First-principles data

With r2SCAN ΔSCF, we obtain for an N atom (bonded to 6 Ti at 2.02 to 2.15 Å; 3.0 Å from the defect's centre; 2.1 Å into the electrode from the electrode's outer plane) at C on N's site (in the electrode's outer plane) in a stack of monoclinic HfO2(010) between TiN(001) electrodes (remark: atoms' shifts narrowly missed their lab check; one small model of the interface; the stack has a lower, rebuilt form) a N 1s XPS peak position in binding energy (EF = 0, calibrated to one measured peak) of 397.19 eV and a ΔBE of N 1s (reference: mean line inside the electrode, defect absent) of 0.16 eV.
Calculations on the aqueous conversion of [Ce(C7H3NO4)(H2O)6]⁺ (capped square antiprismatic, doublet, ligand bound by 2 carboxyl O and 1 ring N) to [Ce(C7H3NO4)(H2O)4]⁺ (capped trigonal prismatic, doublet, ligand bound by 2 carboxyl O and 1 ring N) (balanced by liquid water; ligand, in any protonation state: dipicolinate) with LC-ωPBE-D3(BJ)/SMD//B3LYP-D4 with no outer waters (remark: not checked against measurements) yield a standard-state Gibbs free energy change (25 °C) of 1.6 kJ/mol.
Calculations on interstitial P in MgZn7Se8 (space group F-43m) (an ordered alloy) with r2SCAN meta-GGA (remark: the guest may have taken a host atom's site) yield a nearest-neighbour P–Se distance, charge state +3 of 2.29 angstrom.
With DD-r2SCAN, we obtain for Mg_{Hf}–Vac_{O} in monoclinic hafnium oxide (space group P2_1/c, #14) (oxygen site having 3 hafnium neighbours, mean distance 2.08 Å, excess of spin-up over spin-down worth 1 μB at charge -1 and 0 μB at charge -2, charge -2 relaxed to a metastable form) (remark: such values missed their lab check) an energy released on relaxing charge state -1 from the equilibrium geometry of charge state -2 to its own of 1.06 eV, a Huang–Rhys factor in charge state -1, starting from the geometry of charge state -2 of 31, a ħω_eff, charge state q = -1, along the -1/-2 configuration coordinate of 29 meV, an energy released on relaxing charge state -2 from the equilibrium geometry of charge state -1 to its own of 0.95 eV, a Huang–Rhys factor in charge state -2, starting from the geometry of charge state -1 of 28 and a ħω_eff, charge state q = -2, along the -1/-2 configuration coordinate of 27 meV.
With HSE06 on r2SCAN geometries, we obtain for an O atom (bonded to 1 In and 3 Zn; to 1 In and 2 Zn without the defect; 2.95 Å from the defect) at an O vacancy holding two H (charge 0; as two H on metals; the missing O was bonded to 4 Zn; nearest metals Zn at 1.9 Å, Zn at 1.9 Å, Zn at 2.3 Å, Zn at 2.4 Å and Zn at 3.1 Å) in amorphous In-Zn oxide (In:Zn = 1:5) (remark: such values missed their lab check; a learned potential made the glass) a ¹⁷O quadrupole coupling C_Q (eQV_zz/h) of 3.99 MHz.
Calculations on an O atom (neighbours Ga at 1.90 Å (which has 4 O), Ga at 1.94 Å (4 O), Zn at 2.00 Å (4 O); 1.95 Å from the defect) at an O vacancy (charge +2; the missing O was bonded to 2 Ga and 1 Zn; nearest metals Zn at 1.8 Å, Ga at 2.1 Å, Ga at 2.6 Å, Zn at 3.0 Å and Ga at 3.3 Å) in amorphous GaZnO_x (Ga/Zn = 2/1) with LAK with a full core hole on r2SCAN geometries (remark: such values missed their lab check; a learned potential made the glass) yield a ΔE_onset (O K-edge XAS, relative to the same atom without the defect) of 0.00 eV and a shift in the center of gravity of the O K-edge absorption relative to the same atom without the defect of 0.24 eV.
Calculations on an O atom (bonded to 3 Ga; 2.97 Å from the defect) at an O vacancy (charge 0; the missing O was bonded to 2 Ga and 1 Zn; nearest metals Ga at 1.5 Å, Ga at 1.7 Å, Ga at 3.5 Å, Ga at 3.6 Å and Zn at 3.6 Å) in amorphous Ga-Zn oxide (Ga:Zn = 1:1) with r2SCAN meta-GGA (remark: such values missed their lab check; a learned potential made the glass; includes a lasting rearrangement of the glass) yield a ¹⁷O quadrupole coupling C_Q (eQV_zz/h) of 5.51 MHz and a η (EFG) of 0.24.
With r2SCAN+rVV10, we obtain for restructured clean m-ZrO2(001) after substituting 2 Cl for each of 0.9 O atoms per nm² (A = 1.07 nm² per surface cell) an avg. Bader partial charge, added Cl on 2 Zr of -0.72 e and a mean Cl-Zr bond length for added Cl bonded to 2 Zr of 2.648 angstrom.
With HSE06 hybrid DFT, we obtain for a Si dangling bond (backed by one Ge, one O and one Si) near the interface of HfO2/SiO2 on Si0.5Ge0.5(001) strained to Si (0.4 Å into the Si0.5Ge0.5 from interface 4, the lower (001) face of Si0.5Ge0.5 against SiO2, total charge 0, reaction: Si-H + H′2 → Si-H′ + HH′) (remark: one path at one site in one model; this method missed its lab check) a forward activation energy of 2.31 eV.
With optB88-vdW//rev-vdW-DF2, we obtain for the reaction Hf(NH2)Cp2Cl2* → Hf(NH2)Cp2Cl* + Cl* on Hf/N-terminated HfN(100) (remark: this method puts whole depositions too far uphill; an adsorbate's ring lies on the surface, and has nearly left its metal) a ΔE_rxn (species adsorbed separately) of -0.76 eV.
With binary-encounter-Bethe (BEB) theory on G0W0 levels//ωB97X-D3(BJ), we obtain for gaseous SiCpMe2 (name: (cyclopentadienyl)dimethylsilicon) (remark: not checked against measurements) a total electron-impact ionization cross section at 50 eV of 22.0 Å², a total electron-impact ionization cross section at 70 eV of 22.8 Å², a total electron-impact ionization cross section at 100 eV of 21.7 Å², a total electron-impact ionization cross section at 200 eV of 16.7 Å², a total electron-impact ionization cross section at 500 eV of 9.60 Å² and a total electron-impact ionization cross section at 1000 eV of 5.77 Å².
Calculations on a Ga atom (bonded to 5 O; 3.80 Å from the defect) at interstitial H (charge -1; as H on metal; nearest metals Ga at 1.5 Å, Ga at 2.4 Å, Ga at 3.1 Å, Ga at 3.2 Å and Ga at 3.3 Å) in a-Ga2O3 with LAK on r2SCAN geometries (remark: such values missed their lab check; a learned potential made the glass; usually not the lowest form at this charge) yield a nuclear quadrupole coupling constant C_Q of ⁷¹Ga of -14.8 MHz.
With DD-PBE0 on HSE06 geometries, we obtain for Al_{Sn}–In_{Sn} in rutile tin dioxide (charge -1, spin 1/2, about Cs symmetry, nucleus: O with 1 Al at 2.06 Å, 1 Sn at 2.18 Å and 1 In at 2.31 Å, with the most spin) an isotropic hyperfine parameter a for ¹⁷O of -51.3 MHz, a ¹⁷O anisotropic HFCC A_aniso (A∥ = A_iso + 2A_aniso) of -131 MHz, a ¹⁷O quadrupole coupling constant of -13.6 MHz and a net unpaired spin inside the atomic Voronoi polyhedron of 0.897 electrons.
Calculations on polar orthorhombic (Pca21) ZrO2 with Al on 12.5% of the cation sites and compensating vacancies on 3.12% of the O sites, with the dopants clustered on neighbouring sites (stress-free, Zr28Al4O62 cell) with r2SCAN+rVV10 (remark: not checked against measurements; uncertain, as one strain is very soft) yield a BH of 155 GPa and a modulus of rigidity (Hill average) of 79 GPa.
Calculations on an O atom (bonded to 2 In and 1 Ga at 1.79 to 2.17 Å) in amorphous InGaO_x (In/Ga = 1/5) (pristine structure from quench run 8) with r2SCAN with semicore states (remark: such values missed their lab check; a learned potential made the glass) yield a ¹⁷O quadrupole coupling C_Q (eQV_zz/h) of 5.45 MHz.
With r2SCAN meta-GGA, we obtain for an O atom (bonded to 1 In, 2 Ga and 1 Zn; 2.97 Å from the defect) at an O vacancy with one H 3.4 Å away (charge -1; as H on metal; the missing O was bonded to 1 In, 1 Ga and 2 Zn; the metals nearest to the vacant site are In at 1.4 Å, In at 2.1 Å, In at 2.1 Å, Zn at 3.0 Å and Ga at 3.4 Å) in amorphous In-Ga-Zn-O (In:Ga:Zn = 4:2:3) (remark: such values missed their lab check; a learned potential made the glass; metals trap two of the electrons, and in HSE06 such forms are almost never as stable as charge +1) a ¹⁷O quadrupole coupling C_Q (eQV_zz/h) of 2.75 MHz and a η (EFG) of 0.89.
With r2SCAN+rVV10, we obtain for an N atom (in BClH3N2; bonded to H, B and N) of the adsorbed product of the step N-BCl2* + N2H4 → N-BCl(NHNH2)* + HCl (earlier: BCl3 binds at N-H and loses Cl as HCl) on β-Si3N4(0001) slab terminated by 6.0 NH2 and 6.0 NH per square nanometer of surface (coverage = 0.67/nm2) (remark: the product may have lower forms) a length of the N–H bond of 1.01 angstrom, a length of the N–B bond of 1.41 angstrom, a r(N-N) of 1.42 angstrom and a vertical distance above the highest heavy atom of the adsorbate-free surface of 2.3 angstrom.
Calculations on an In atom (bonded to 5 O; 3.48 Å from the defect) at interstitial H (charge -1; as a hydroxyl; nearest metals Ga at 2.6 Å, Ga at 2.7 Å, In at 2.9 Å, Ga at 3.0 Å and Ga at 3.4 Å) in a-InGaZnO4 with r2SCAN meta-GGA (remark: not checked against measurements; a learned potential made the glass; metals trap two of the electrons, and in HSE06 such forms are almost never as stable as charge +1; includes a lasting rearrangement of the glass; without the cell's charged background, about 0.2 eV higher per unit of positive charge; with the core hole its sign may differ) yield an initial-state indium 1s core-electron binding energy minus its mean value in the film without defects of 0.17 eV and an initial-state In 1s core-level binding energy shift relative to the same atom in the defect-free structure of 0.04 eV.
Calculations on cubic sodium chloride (space group Fm-3m, #225) (stretched along [100], otherwise unconstrained) with r2SCAN meta-GGA (remark: past the first instability in r2SCAN) yield an effective elastic modulus of the slowest sound wave at tensile strain ε = 10.6% of 6.9 GPa, an effective elastic modulus of the slowest sound wave at tensile strain ε = 11.2% of 6.5 GPa and an effective elastic modulus of the slowest sound wave at tensile strain ε = 11.9% of 5.8 GPa.
With r2SCAN+rVV10//rev-vdW-DF2, we obtain for the reaction MoO2(acac)2* → MoO2(CH3C(O)CHC(CH2)O)(acac)* + H* on Mo(321) precovered with 5.4 CH3 per nm² (1.67 nm² cell, acac: acetylacetonate) (remark: the same calculation in rev-vdW-DF2 missed its lab check on clean surfaces' barriers; a stray imaginary mode, so a lower structure may lie near; the layer rearranges into a higher form than its reference, and a lower one may exist; the search may have missed a lower arrangement of the layer) a transition-state energy relative to the gas-phase reactant of -4.81 eV.
Calculations on an O atom (bonded to 4 In; 3.60 Å from the defect) at interstitial H (charge -1; as a hydroxyl; nearest metals In at 2.6 Å, In at 2.7 Å, In at 3.2 Å, In at 3.2 Å and In at 3.4 Å) in amorphous InZnO_x (In/Zn = 1/1) with LAK on r2SCAN geometries (remark: such values missed their lab check; a learned potential made the glass; it may ionize in a larger cell; metals trap two of the electrons, and in HSE06 such forms are almost never as stable as charge +1) yield a ¹⁷O quadrupole coupling C_Q (eQV_zz/h) of 3.24 MHz.
With harmonic transition-state theory on r2SCAN+rVV10//rev-vdW-DF2, we obtain for the reaction Rh(MeCp)(chd)* → Rh(chd)* + (MeCp)* on Rh(111) precovered with 7.6 O per nm² (1.57 nm² cell, chd: 1,3-cyclohexadiene) (remark: the same calculation in rev-vdW-DF2 missed its lab check on clean surfaces' barriers; includes a transfer of charge that depends on the cell, and is probably overstated; the layer has a lower arrangement that the search missed; the energy of spin polarization is rev-vdW-DF2's; the search may have missed a lower arrangement of the layer; the slab's lower magnetic state isn't used; may be too fast, as any rise to the separated fragments isn't counted) a log10 k_fwd (s⁻¹) at 200 °C of 2.8, a log10 k_fwd (s⁻¹) at 300 °C of 4.6 and a log10 k_fwd (s⁻¹) at 400 °C of 5.9.
With r2SCAN meta-GGA, we obtain for an ordered substitutional alloy with Cd occupying 1/8 of the In sites in indium phosphide (space group F-43m, #216) (In7CdP8 (F-43m), uncharged cell, pure shear stress on (111) along [11-2], other stresses zero) a shear stress (true) at 1.4% applied shear strain of 0.26 GPa, a shear stress (true) at 3.5% applied shear strain of 0.65 GPa, a shear stress (true) at 7% applied shear strain of 1.26 GPa, a shear stress (true) at 10.5% applied shear strain of 1.84 GPa, a shear stress (true) at 14% applied shear strain of 2.36 GPa and a shear stress (true) at 17.5% applied shear strain of 2.81 GPa.
With LAK on r2SCAN geometries, we obtain for an O atom (bonded to 2 In and 1 Ga; 3.29 Å from the defect) at an O vacancy (charge 0; the missing O was bonded to 3 In; nearest metals In at 1.5 Å, In at 2.3 Å, In at 2.8 Å, In at 3.8 Å and In at 3.9 Å) in amorphous In-Ga-Zn-O (In:Ga:Zn = 4:1:1) (remark: such values missed their lab check; a learned potential made the glass; includes a lasting rearrangement of the glass) a ¹⁷O quadrupole coupling C_Q (eQV_zz/h) of 5.11 MHz.
With r2SCAN meta-GGA, we obtain for off-center Cl on Y's site in YSi (space group Cmcm) a relaxation volume in a 192-site supercell of 7.8 Å³, a shortest defect–Y distance of 2.72 angstrom and an off-center displacement of the Cl defect atom of 1.33 angstrom.
With r2SCAN+rVV10, we obtain for one Zr atom on free-standing monolayer 1H-MoTe2 with one Te vacancy in the upper face (at the transition state for passing through) a deformation energy of the sheet of 0.97 eV.
Calculations on an O atom (bonded to 2 Ga and 2 Zn; 3.06 Å from the defect) at interstitial H (charge -1; as H on metal; nearest metals Ga at 1.6 Å, In at 1.9 Å, Zn at 2.7 Å, Zn at 3.0 Å and Ga at 3.2 Å) in amorphous In-Ga-Zn-O (In:Ga:Zn = 2:1:3) with r2SCAN meta-GGA (remark: not checked against measurements; a learned potential made the glass; usually not the lowest form at this charge; without the cell's charged background, about 0.2 eV higher per unit of positive charge; with the core hole its sign may differ) yield an initial-state oxygen 1s core-electron binding energy minus its mean value in the film without defects of -0.58 eV and an initial-state O 1s core-level binding energy shift relative to the same atom in the defect-free structure of -0.06 eV.
With r2SCAN+rVV10, we obtain for GaEt3 adsorbed on fluorinated anatase TiO2(101), with 5.2 terminal F and 5.2 bridging F per nm² (coverage 0.86 per nm², intact) (remark: partly dissociated, with a bond stretched by over 18%; the gap nearly closes, so it's sensitive to the cell and method) a nonlocal vdW term of the adsorption energy of -0.51 eV.
Calculations on Si3Ge:Mn (P-4m2, [Mn] = 7.5×10²⁰ cm⁻³, 6.25% of Ge sites) (neutral dopants arranged periodically in an ordered alloy, fixed undoped r2SCAN cell, without spin-orbit interaction) with LAK on r2SCAN geometries (remark: not checked against measurements) yield a dopant-induced CB edge shift (host-core reference) of 0.037 eV, a conduction-band-edge spectral weight after doping of 64 %, a fraction of the conduction band edge state on manganese of 15 % and a CBM exchange splitting ΔEex (minority − majority) of -0.168 eV.
With ωB97X-D3(BJ), we obtain for the reactant complex of the gas-phase ligand exchange NiCp(NO) + AlH3 → NiH(NO) + AlH2Cp (2S+1 = 1) (remark: spin-contaminated) an Al–C distance (bond formed in the reaction) of 3.04 angstrom and a Mayer bond order of the Al–C bond formed in the reaction of 0.17.
Calculations on the band of the O-H stretch of OH bonded to Si (one mode per cell) at the reacting site before the step O-MoOCl3* + NH3 → O-MoOCl2(NH2)* + HCl (earlier: MoOCl4 binds at O-H and loses Cl as HCl) on hydroxylated (101) face of α-cristobalite SiO2 with 4.9 OH nm⁻² present as single silanols (A_cell = 1.6 nm²) with DFT (PBEsol) (remark: not checked against measurements; rough, from few k-points) yield an infrared intensity per cell, sum of the two in-plane polarizations of 170 km/mol.
Calculations on an adsorbed Fe_3 cluster on the clean (001) surface of C54-type TiSi2 (lowest-energy configuration found, surface reaction allowed) with r2SCAN+rVV10 (remark: this method missed its lab check; may include a change of the surface itself; it reacts with the surface, and a lower structure may well be missing; its magnetic state differs between methods; the thin slab distorts; the surface is metastable, as it has a lower form) yield an island binding energy per atom with respect to well-separated adatoms (> 0 if bound) of 0.07 eV, an energy per metal atom referenced to the bulk phase of the metal of -0.20 eV and a binding energy per atom relative to free atoms (positive = bound) of 5.09 eV.